## monoclinic Al5PAs3Sb (Cm), (0 1 0) slab, 4.1 Å film
r²SCAN+D3(BJ) results
remark: doubtful: it includes the strain energy of another functional's geometry
surface energy γ: 0.77 J/m2

## monoclinic Ta4HfC5 (C2/m), (1 0 0) slab, 13.7 Å film
PBEsol results
surface energy γ: 3.91 J/m2

## YAgPb (P-62m), (10-10) surface, 6.5 Å film
PBE results
remark: doubtful
average DOS within approximately ±0.2 eV of the Fermi level: 0.379 states/eV per atom

## zinc-blende SnC
r2SCAN results
theoretical E_gap: 1.06 eV

## rhombohedral Al2NP (R3m)
PET-OMat-S+D3(BJ) (machine-learned potential) results
remark: without LO-TO splitting
highest Γ-point phonon frequency: 650 cm⁻¹

## tetragonal AlInPt (I-4m2), point defect Ag(Pt), under +3.6% of biaxial strain in the (001) plane, 25% Ag
PBEsol results
average DOS within approximately ±0.4 eV of the Fermi level: 0.372 states/eV per atom

## orthorhombic ordered AlP0.25As0.75 (Pmm2), point defect Pb(Al) (next to 4 As), 6.25% Pb
r2SCAN results
unit-cell edge length a: 4.007 Å
b-axis lattice constant: 8.030 Å
c lattice constant: 5.670 Å
⟨d⟩ from the doped site to its 4 NNs: 2.754 Å
ΔV_atom/V_atom: 2.531 %

## trigonal SnCdP2 (P3m1), (11-20) slab, 8.3 Å film
PBEsol results
valence band maximum below the vacuum level: 5.13 eV